Computed values

a-SiO2 slab with 4.1 surface OH per nm², reaction O-H* + HfI4 → O-HfI3* + HI at a full inhibitor layer of acetic acid (bound by AcOH + OH* → C2H3O2* + H2O; 3.4 per nm²), less one molecule per cell,, 1.45 nm² surface unit cell, gas-phase pressure of 10 Pa; transition-state theory on HSE06-D3(BJ)//r2SCAN+rVV10 (remark: not checked against measurements; one patch of a glass that a learned potential made; the separated products may be too high; the slab has a lower form; with estimated vibrations); log10 of the rate constant of desorption of the gaseous product in s⁻¹ (250 °C): 13.0